AB-type thermal ALD of Mo on Mo(321) (A = Mo(CH2CHCH2)Cp(CO)2, B = H2O), doses: 10 Pa for 2 s then 100 Pa for 10 s, with 5 s purges by a mean-field microkinetic model on r2SCAN+rVV10//rev-vdW-DF2 (worse than guessing on published processes) (remark: this model missed its lab check; every site acts as a step edge in the model; the precursor already loosens a ligand as it lands; the model has no sink for the precursor's carbon, so any that stays limits growth; saturation is unsure, as dense layers rebuild the surface) => T_min of the ALD window (scan range 50–400 °C) 350 °C
thermal ALD of Ru on Ru(10-15) from Ru(tmm)(CO)3, then O3, then H2, doses: 10 Pa for 2 s then 100 Pa for 10 s then 100 Pa for 10 s, with 5 s purges, tmm: trimethylenemethane by a mean-field microkinetic model on rev-vdW-DF2 (worse than guessing on published processes) (remark: this model missed its lab check; every site acts as a step edge in the model; the precursor already loosens a ligand as it lands; the model has no sink for the precursor's carbon, so any that stays limits growth; the precursor may go on decomposing, so the real window may end far lower; the film may be impure) => T_min of the ALD window (scan range 50–400 °C) 125 °C
thermal ALD of Rh on Rh(111) using RhH(CO)4 and N2H4, doses: 10 Pa for 2 s then 100 Pa for 10 s, with 5 s purges by a mean-field microkinetic model on optB88-vdW//rev-vdW-DF2 (worse than guessing on published processes) (remark: this model missed its lab check; the model has no sink for the precursor's carbon, so any that stays limits growth) => T_min of the ALD window (scan range 50–400 °C) 50 °C
thermal ALD of Ir on Ir(111) from IrCl3, then HI, then H2, doses: 10 Pa for 2 s then 100 Pa for 10 s then 100 Pa for 10 s, with 5 s purges by a mean-field microkinetic model on r2SCAN+rVV10//rev-vdW-DF2 (worse than guessing on published processes) (remark: this model missed its lab check) => T_min of the ALD window (scan range 50–400 °C) 100 °C, maximum ALD window temperature in a 50–400 °C scan 275 °C